Calculated properties

We ran r2SCAN+rVV10+SOC on Sn_Ge in hexagonal Ca1 Ge3 Rh6 Sb1 [P-6m2, hexagonal] (1 out of 9) and found that its D(E) averaged from about 0.4 eV below to about 0.4 eV above E_F is 0.389 states/eV per atom.

We ran HSE on Zn_Hg (site 2 of 2) in monoclinic Cd1 Hg1 Mg1 S3 [Cm, monoclinic] (1 out of 4) and found that its calculated widest band gap in the vicinity of the Fermi level is 2.217 eV and its calculated gap between the highest occupied and lowest unoccupied levels is 2.217 eV.

We ran HSE on Pd_Au in tetragonal Au1 In8 La2 [P4/mmm, tetragonal] (1 out of 4) and found that its ΔE_sub is -1.16 eV.

When a 2D slab of trigonal As1 Ga1 Si1 Te1 [P3m1, trigonal] (4-layer-thick film) is calculated with HSE06+D3, the cleavage energy is 0.23 J/m2.

We ran v2-sregTM on Mn_Co (site 1 of 2) in tetragonal Co4 Ni1 Si10 [I4/mmm, tetragonal] (x_Mn = 12.5%) and found that its D(E) averaged from about 0.4 eV below to about 0.4 eV above E_F is 0.333 states/eV per atom and its spin polarization near the Fermi level is -13.10 %.

When Sn_Hf (site 1 of 2) in rhombohedral C1 Hf2 Se1 [R3m, rhombohedral] (1 out of 14) is calculated with SevenNet-0 (machine-learned potential), the ΔE_sub is 3.82 eV.

When monoclinic Bi1 O6 Ra1 Sb1 [C2, monoclinic] is calculated with GGA-PBEsol, the volume is 17.2 Å3/atom.

We ran r2SCAN+rVV10 on neutral Va_Fe in monoclinic Au1 Fe1 Pd3 [C2/c, monoclinic] (vs. pure elements, 30 atoms/cell) (remark: doubtful: it includes the strain energy of another functional's geometry) and found that its E_f is 1.62 eV.

We ran OFR2 on Cl substituting for O (next to 2 Bi and 2 In) in In2BiO5 [C2/c] (1 in 20) (remark: doubtful: the average over energy may be far from the value at the Fermi level itself, and can even change the other way) and found that its D(E) averaged from about 0.4 eV below to about 0.4 eV above E_F is 0.197 states/eV per atom.

We ran LDA on Ta_Hf (next to 3 Se and 3 Te) in trigonal Hf3 Se4 Te4 Ti1 [P3m1, trigonal] (1 out of 9) and found that its D(E) averaged from about 0.4 eV below to about 0.4 eV above E_F is 0.421 states/eV per atom.

We ran HSE on triclinic As2 Ba1 Se6 Te2 [P-1, triclinic] and found that its calculated widest band gap in the vicinity of the Fermi level is 0.964 eV and its calculated gap between the highest occupied and lowest unoccupied levels is 0.964 eV.

We ran HSE on orthorhombic Bi1 O8 Sb1 Sc2 [Cmmm, orthorhombic] and found that its cell length a is 6.640 Å, its lattice parameter b is 6.918 Å, its cell parameter along the c axis is 6.400 Å, its volumetric mass density is 6.197 g cm⁻³, its mean nearest-neighbour distance is 2.012 Å and its shortest interatomic contact is 1.955 Å.

We ran HSE on monoclinic O3 Pt1 S1 Ti1 [Cm, monoclinic] and found that its D(E) averaged from about 0.4 eV below to about 0.4 eV above E_F is 0.139 states/eV per atom.

When Heusler FeCo₂Ga is calculated with SOGGA, the D(E) averaged from about 0.4 eV below to about 0.4 eV above E_F is 0.485 states/eV per atom, the spin polarization near the Fermi level is -10.25 % and the highest spin magnetic moment among all atomic sites is 2.729 Bohr magnetons.

We ran r²SCAN on the monoclinic Pb3 S4 Sn1 (010) surface [P2₁/m, monoclinic] (10.3 Å slab) and found that its calculated E_gap is 1.01 eV.

We ran r²SCAN on WMoRuCo5 [Amm2] and found that its calculated E_gap is 0.00 eV.